According to PBEsol, Pd8Ti2V [C2/m] has an enthalpy of formation of -0.49 eV/atom.

At the LDA level, an atomically thin sheet of BiScTe3 [R3m] (1 layer) shows an enthalpy of formation of -0.27 eV/atom.

According to PBEsol, AlCr5V6 [Immm] has an enthalpy of formation of -0.10 eV/atom.

At the PBEsol level, tantalum dioxide [I41/a] shows an enthalpy of formation of -2.68 eV/atom.

According to PET-OMAD-S (machine-learned potential), C5Ta3Zr2 [R-3m] has an enthalpy of formation of -0.85 eV/atom.

According to PBEsol+D3(BJ), CdHgMg2Se4 [I-42m] (remark: doubtful: it includes the strain energy of another functional's geometry) has an enthalpy of formation of -0.72 eV/atom.

According to HSE06, N4Ti4V [I4/m] (remark: doubtful: it includes the strain energy of another functional's geometry) has an enthalpy of formation of -1.65 eV/atom.

At the PBEsol level, Pt3ScTi3Y2 [Amm2] shows an enthalpy of formation of -0.81 eV/atom.

At the r²SCAN level, orthorhombic lanthanum tantalate shows an enthalpy of formation of -3.56 eV/atom.

According to LDA, BiNbO4 [C2/c] (remark: doubtful: it includes the strain energy of another functional's geometry) has an enthalpy of formation of -2.41 eV/atom.

According to HSE06, AuPtRhTi [I-4m2] (remark: doubtful: it includes the strain energy of another functional's geometry) has an enthalpy of formation of -0.71 eV/atom.

According to LDA, LiH4PCO3 [P21/c] (remark: doubtful: it includes the strain energy of another functional's geometry) has an enthalpy of formation of -1.46 eV/atom.

At the PET-OMat-S+D3(BJ) (machine-learned potential) level, lanthanum(III) telluride [Fddd] shows an enthalpy of formation of -1.49 eV/atom. Experimentally, La2Te3 (I-43d) has a formation enthalpy of -784.9 kJ/mol.

According to PBEsol, Ca4CsK2RbSb4 [I4mm] has an enthalpy of formation of -0.81 eV/atom.

According to r²SCAN, MgNiSc [P4/mmm] has an enthalpy of formation of -0.23 eV/atom.

According to HSE06, CsF6LiZr [P312] has an enthalpy of formation of -3.58 eV/atom.

At the r²SCAN level, AlBCu2S4 [I-4] shows an enthalpy of formation of -0.72 eV/atom.

At the r²SCAN level, AgCaPdZn [R3m] shows an enthalpy of formation of -0.42 eV/atom.

According to PBEsol, InO4W [P-3m1] has an enthalpy of formation of -1.86 eV/atom.

According to PET-OMAD-S (machine-learned potential), Ag2Au3In [P2/m] (remark: doubtful) has an enthalpy of formation of -0.08 eV/atom.

According to PBEsol, AgAl2MgPd [P-1] has an enthalpy of formation of -0.39 eV/atom.

According to LDA, a sheet of Sb2OSSe [C2/m] (1 layer) (remark: doubtful: it includes the strain energy of another functional's geometry) has an enthalpy of formation of -0.53 eV/atom.

According to BLYP, TaV2Ir3Rh3Co3 [P-1] has an enthalpy of formation of -0.39 eV/atom.

According to rev-vdW-DF2, GeSY [I4/mmm] (remark: doubtful: it includes the strain energy of another functional's geometry) has an enthalpy of formation of -1.51 eV/atom.